[r²SCAN] ScAl (Pm-3m, #221), one He atom captured by the Sc monovacancy, He with 8 Al and 6 Sc neighbors: q_Bader(He) = -0.11 e, volume of the He atom's Bader basin = 6.4 Å³
[r²SCAN] metallic rhodium (Rh) (Fm-3m, #225), freestanding 1.21 nm thick membrane with (110) surface orientation, made, 9 layers of atoms, upper face decorated with ordered hydrogen adatoms at an areal density of 9.8 nm⁻² (remark: magnetic here, unlike the bulk, perhaps spuriously): geometry-optimised interlayer separation (layers 1 and 2 from the top) = 1.314 Å, geometry-optimised interlayer separation (layers 2 and 3 from the top) = 1.353 Å, geometry-optimised interlayer separation (layers 3 and 4 from the top) = 1.343 Å
[rev-vdW-DF2] reaction MoO2(acac)2(g) + 6 SiH4(g) → Mo(s) + 2 CH2CCHCCH(g) + 6 SiO(g) + 15 H2(g), acac: acetylacetonate (remark: this method missed its lab check, putting depositions too far uphill): ZPE-uncorrected reaction energy (electronic energies only) = 16.30 eV, ΔG at 200 °C with each gas at 1 bar = 4.28 eV, ΔG at 300 °C with each gas at 1 bar = 2.10 eV, ΔG at 400 °C with each gas at 1 bar = -0.10 eV
[r2SCAN ΔSCF on HSE06 geometries] bilayer of a-SiO2 on top of a-InGaZnO4, Ga atom (bonded to 3 O at 1.86 to 1.91 Å and 1 N at 1.87 Å; bonded to the added N; 2.6 Å into the amorphous InGaZnO4 from the interface) at an O vacancy with added N (charge -1; 1.3 Å into the amorphous InGaZnO4 from the interface) in a stack (remark: atoms' shifts narrowly missed their lab check; one small model of the interface): gallium 2p binding energy minus its average over the interior of the amorphous InGaZnO4 lacking the defect = -0.83 eV
[RPBE//r2SCAN+rVV10] α-cristobalite SiO2(101) with 4.9 Q3 silanols (single Si-OH) per nm², reaction O-Fe(iPr-amd)* + H2 → O-FeH* + HiPr-amd (co-reactant's ligand exchange; following O-H* + Fe(iPr-amd)2 → O-Fe(iPr-amd)* + HiPr-amd; the grafted Fe is bonded to one O and one OH of the surface; iPr-amd = N,N'-diisopropylacetamidinato), in-plane supercell area 1.63 nm² (remark: r2SCAN+rVV10 missed its lab check on barriers; a lower path may exist): activation energy from the adsorbed state = 0.44 eV, saddle-point energy relative to the separated reactants = 0.48 eV, reverse activation barrier measured from the adsorbed final state = 0.63 eV, overall reaction barrier, maximum energy rise from any state to a subsequent state, including product desorption = 0.57 eV
[r2SCAN+rVV10] Ge(111), with one H on each top Ge atom, etch step (*Ge)GeHF2 + HF(g) → *GeH + GeHF3(g) (HF breaking the last Ge-Ge back bond), 1.25 nm² cell (remark: its k-points omit Γ, so the gap may be too wide): calculated band gap of the thin slab before the reaction step, including surface states = 1.48 eV, calculated thin-slab band gap including surface states at the transition state = 1.49 eV, calculated HOMO–LUMO gap of the thin slab after the step (including surface states, any gaseous product removed) = 1.49 eV
[r2SCAN molecular dynamics] W(110)-(2×1)-O, 0.5 ML O in threefold hollow sites, recoil ejection of W from the surface, 0 K, 1.13 nm² cell, one trajectory: W kicked outward along the normal with 11.22 eV, 10 W-W and 1 W-O bonds to the surface, 1.20 Å below the topmost atom: peak restoring force on W = 4.62 eV/Å, tungsten height increase Δh at peak force = 0.53 Å, ejection angle from the surface normal as the W clears the surface = 28 degrees, lateral kinetic energy of the W atom as it clears the surface = 0.14 eV, lattice kinetic energy as the departing W atom clears the slab = 0.81 eV, greatest atomic displacement in the substrate at the instant the recoiling W escapes = 0.39 Å
[HSE] Ga7AlAs8 (F-43m, #216), rhodium substitutional on gallium (Rh_Ga), atomically ordered alloy, substitution at the 4a Wyckoff site, 4 neighbouring As atoms, average site–As distance 2.46 Å (remark: spin-orbit coupling matters here, and is left out; less sure for a partly filled d or f shell): ε(+1/0) − E_v = 0.54 eV, E_c − ε(+1/0) = 0.95 eV, ε(0/-1) − E_v = 0.81 eV, E_c − ε(0/-1) = 0.67 eV
[r2SCAN+rVV10] freestanding rutile-type SnO2 (P42/mnm) nanosheet with (100) faces and a thickness of 6 cation layers, p(2×1), both faces with 2 O replaced by 2 F apiece, per 30 Å² cell (remark: not checked against measurements): Δd_1,2/d_bulk (cation layers counted from the surface, average of both surfaces) = -1.5 %, Δd_2,3/d_bulk (cation layers counted from the surface, average of both surfaces) = -0.2 %, Δd_3,4/d_bulk (cation layers counted from the surface, average of both surfaces) = -0.1 %
[r2SCAN+rVV10] clean (-111) surface of HfO2 in the monoclinic phase, band of the C-H stretch of CH3 bonded to Si (one mode per cell) at the reacting site after the step SiMe2(NMe2)2 → SiMe2(NMe2)* + NMe2*, 1.3 nm² per periodic cell (remark: such values missed their lab check in r2SCAN+rVV10; the product may have lower forms): harmonic frequency = 3065 cm^-1, ν_anh (Morse estimate) = 2925 cm^-1, harmonic frequency ω of the deuterated analog (D for H) = 2261 cm^-1
[RPBE] normal Si-O bond near the interface of (001) monoclinic HfO2 on amorphous SiO2, 0.6 Å into the amorphous SiO2 from interface 2, total charge 0, reaction: Si-O + H2 → Si-H + H-O (remark: one path at one site in one model; the bonds that change differ from those named; not checked against measurements): initial-state energy relative to the isolated neutral site and gas-phase H2 = 0.10 eV, apparent activation energy relative to the separated neutral site and gas-phase H2 = 3.05 eV, energy of the final state with respect to the neutral site plus free H2 = 2.18 eV
[r²SCAN] zinc-blende gallium(III) phosphide, oxygen-nitrogen pair (O_P–N_P), charge -1, C1 symmetry, local vibrational mode: the 5th highest of 5 (remark: the cell may be too small; may lie within the host's longitudinal optical band): harmonic ¹⁶O → ¹⁸O isotope shift for the defect O atom = -15.0 cm^-1, harmonic ¹⁴N → ¹⁵N isotope shift for the defect N atom = -0.9 cm^-1
[DD-r2SCAN] C (Fd-3m), Fe on C's site, in its lowest form at each charge: ε(+1/0) − E_v = 0.50 eV, pressure dependence of the (+1/0) level above E_V, d(E_T − E_V)/dP = -1 meV/GPa, pressure coefficient of the (+1/0) transition level relative to the conduction band, as depth below the CBM = 7 meV/GPa
[PBEsol on HSE06 geometries] HfZrO4 (Pc), Au on Hf's site, polar orthorhombic phase, Hf and Zr in alternate (001) planes, charge -2, spin 1/2, about C1 symmetry, nucleus: O with 2 Zr at 2.13 to 2.19 Å, 1 Hf at 2.20 Å and 1 Au at 2.22 Å, 2.22 Å from the atom with the most spin: isotropic part of the ¹⁷O hyperfine tensor = -56.5 MHz, A_dip(¹⁷O) (A∥ = A_iso + 2A_dip) = -14.5 MHz, ¹⁷O C_Q = -2.40 MHz, ∫(ρ↑ − ρ↓) dV over the atom's Voronoi cell = 0.096 electrons
[r2SCAN ΔSCF on r2SCAN+rVV10 geometries] Ir(111) (clean surface), W atom (bonded to 5 Cl, and to 3 Ir of the surface) of intact adsorbed WCl5, adsorption density 0.98 nm⁻² (remark: its lab check passed, but had no case like this; its calibration, in a metal, may not carry over; about the mean of a spin-split line; less sure for a transition metal in a compound): binding energy of the W 4f7/2 photoemission line (zero at the Fermi level, calibrated using one measured line) = 32.44 eV
[PBEsol ΔSCF on HSE06 geometries] bilayer of a-Hf0.5Zr0.5O2 on top of a-SiO2, O atom (bonded to 3 Zr at 2.02 to 2.12 Å; 2.8 Å from the defect's centre; 5.6 Å into the amorphous Hf0.5Zr0.5O2 from the interface) at interstitial H (charge -1; 3.0 Å into the amorphous Hf0.5Zr0.5O2 from the interface) in a stack (remark: atoms' shifts narrowly missed their lab check; one small model of the interface): O 1s CLS vs. the same atom with the defect absent = -0.15 eV, O 1s chemical shift due to initial-state effects, relative to the same atom in the defect-free system = -0.13 eV, core-hole screening contribution to the O 1s shift with respect to the same atom in the absence of the defect = -0.02 eV
[r2SCAN+rVV10//rev-vdW-DF2] surface reaction H2O_ads → OH_ads + H_ads on Ru(0001) with 9.8 × 10¹⁴ cm⁻² of preadsorbed CO, slab cell with a surface area of 1.02 nm² (remark: the same calculation in rev-vdW-DF2 missed its lab check on clean surfaces' barriers): E_TS − E_IS, with the adsorbed reactant as initial state = 1.48 eV, reverse E_a relative to isolated adsorbed products = 1.52 eV, transition-state destabilisation relative to the clean surface, both energies referenced to the gas (positive = less stable) = 0.12 eV
[RPBE//r2SCAN+rVV10] clean (110) face of InAs, reaction Zn(C2H5)2(g) → ZnC2H5* + C2H5* (dissociative adsorption; ZnC2H5 goes to the As atom and C2H5 to the In atom) at two bonded surface atoms (bare In and bare As), in-plane supercell area 1.57 nm² (remark: r2SCAN+rVV10 missed its lab check on barriers): activation energy from the adsorbed state = 0.27 eV, saddle-point energy relative to the separated reactants = 0.69 eV, activation energy for the back reaction = 0.78 eV, overall energy barrier (largest rise from any state to a later one) = 0.69 eV
[HISS] O vacancy near the interface of ZrO2/SiO2 on the (001) surface of Si, interface 3, second contact of SiO2 with ZrO2, 1.7 Å into a-SiO2, site coordinated by 2 Si (remark: one site in one model; includes a wider rearrangement of the stack; not converged with the cell's size; the same calculation in HSE06 missed its lab check): E(+2/0) − E_V, with E_V of Si = 0.33 eV
[PBEsol on r2SCAN geometries] Ti2AlC (P63/mmc, #194), beryllium substitutional on aluminum (Be_Al) (remark: not checked against measurements): dissolution energy of Be with elemental bulk Be and Al as reference states = 1.63 eV
[HSE] near-interface Ga dangling bond (3 × N back bonds) with OH added, Si3N4 on polar Al0.25Ga0.75N faces, in the Al0.25Ga0.75N layer, 0.6 Å from its metal-polar (0001) boundary with Si3N4 (interface 1) (remark: one site in one model; the site was built around H, so may be tight; a lower structure may be missing; the passivant also bonds to other atoms; its depth differs with its charge; not checked against measurements): energy of the passivation reaction with O2 and H2 molecules as atom reservoirs, Fermi level at the mid-gap of Al0.25Ga0.75N, exothermic < 0 = -3.95 eV, passivation energy E_pass (H2O in, 1/2 H2 out, negative = exothermic) at midgap Fermi level of Al0.25Ga0.75N = -1.34 eV
[r²SCAN] zinc-blende gallium(III) arsenide (F-43m, #216), copper-boron pair (Cu_Ga–B_Ga), defect charge of 0 (remark: such values missed their lab check, which had only other elements; the ground state's spin is unsure; one k-point can split like atoms by about 0.3 eV): initial-state chemical shift of the Ga 2p binding energy with respect to the defect-free host, averaged over 2 atoms located 5.3 Å from the center of the defect = -0.15 eV, initial-state Ga 2p core-level shift ΔE_B with respect to the perfect crystal for the atom at 5.9 Å from the defect centre = -0.01 eV
[r2SCAN on HSE06 geometries] 4H-carborundum (P63mc, #186), titanium-oxygen pair (Ti_Si–O_C), 4H polytype, charge -1, spin 1/2, on the hexagonal site of C and the quasi-cubic site of Si, about Cs symmetry, nucleus: Ti with 1 O at 2.04 Å, 3 C at 2.07 to 2.30 Å and 1 Si at 2.61 Å, part of the defect and with the most spin (remark: transition-metal guests' couplings missed their lab check; the orbital term is left out, and may be large; in a test radical the isotropic part was over 25% off the all-electron value): A_dip(⁴⁷Ti) (A∥ = A_iso + 2A_dip) = 9.88 MHz
[r²SCAN] InGaAs2, As primary knock-on atom (PKA), CuAu-type ordered zinc blende, 2 Ga + 2 In nearest neighbours, 144-atom supercell, 0 K, PKA along [-1 0.89 0.53], 12° from the nearest bond, impact parameter 0.5 Å to the Ga atom 2.4 Å ahead along the path, single trajectory at E_PKA = 10.9 eV (remark: not checked against measurements): E_stored (relaxed defect configuration) = 4.66 eV